Simulation summary

Crystal; Space group; System; Functional; Remark; Result
wurtzite GaN; P63mc; Ca on Ga's site next to P on N's site, net spin 0 μB at charge +3 and 1 μB at charge +2, in a metastable form at charge +3; DFT (r2SCAN); "it has rearranged away from the named sites; one charge is never the lowest (negative U); the same atoms are lower as another defect; one charge would lose its carrier to a band; such values missed their lab check"; emission width at 0 K (electron capture at charge +3) 0.35 eV
Mo solute at the Cu Σ5(210)[001] STGB (fcc); -; substitutional solute on the Cu site, 1.17 atoms nm⁻²; DFT (LDA); the functionals differ on the solute's moment; magnetic moment of the Mo solute 0.00 μB
W(110) with half a monolayer of O adsorbed at three-fold hollows in a (2×1) pattern; -; "surface W atom (bonded to 2 O and 10 W, and to N of the adsorbate; 1.1 Å below the adsorbate-free surface's top heavy atom) beside the adsorbed product of the step N2H4 → NHNH2* + H* (N2H4 dissociates at a bond to H), θ = 0.88 nm⁻²"; PBEsol ΔSCF on r2SCAN+rVV10 geometries; "its lab check passed, but had no case like this; the product may have lower forms"; "core-level W 4f7/2 binding energy (from the Fermi level, calibrated to one measured line) 31.80 eV; core-level W 4f7/2 binding-energy shift (relative to the substrate's own line) 0.41 eV"
a-InGaO (In:Ga = 1:5); -; "O atom (bonded to 1 In and 2 Ga; 3.04 Å from the defect) (the lower in coupling of 2 such) at an O vacancy holding one H (charge -1; as H on metal; the missing O was bonded to 1 In and 2 Ga; nearest metals Ga at 1.4 Å, Ga at 1.6 Å, In at 2.4 Å, Ga at 2.8 Å and Ga at 3.4 Å)"; HSE06 on r2SCAN geometries; "such values missed their lab check; a learned potential made the glass; metals trap two of the electrons, and in HSE06 such forms are almost never as stable as charge +1"; quadrupole coupling C_Q of ¹⁷O 4.48 MHz